orthorhombic Sn3BrCl5 (#38) was studied in r²SCAN+rVV10, where its density equals 4.30 g cm⁻³, its signed distance to the hull of all other phases (positive above) equals 22 meV per atom and its cohesive energy Ec equals 3.18 eV/atom.
Within DFT-r2SCAN, orthorhombic LiBaBr3 (#63) is found to have a density of 4.36 g cm⁻³, a signed distance to the hull of all other phases (positive above) of 24 meV per atom and a cohesive energy Ec of 3.72 eV/atom.
orthorhombic CuMoI4 (#26) was studied in HSE06+D3, where its density equals 5.90 g cm⁻³.
Within r²SCAN+rVV10, monoclinic Tl2HfI6 (#14) is found to have a density of 6.34 g cm⁻³, a signed distance to the hull of all other phases (positive above) of -40 meV per atom and a cohesive energy Ec of 3.17 eV/atom.
rhombohedral SrCa2H4Te (#160) was studied in DFT-r2SCAN, where its density equals 3.18 g cm⁻³ and its cohesive energy Ec equals 3.09 eV/atom.
Within DFT-PBE, orthorhombic Sm2SnS5 (#55) is found to have a density of 5.50 g cm⁻³, a signed distance to the hull of all other phases (positive above) of 2 meV per atom and a density of states at the Fermi level of 0.01 per eV per atom.
Within DFT-r2SCAN, hexagonal MgMn2S3 (#193) is found to have a density of 3.67 g cm⁻³, a signed distance to the hull of all other phases (positive above) of 46 meV per atom and a cohesive energy Ec of 4.10 eV/atom.
cubic TlTaF6 (#225) was studied in DFT-r2SCAN, where its density equals 3.95 g cm⁻³ and its cohesive energy Ec equals 5.09 eV/atom.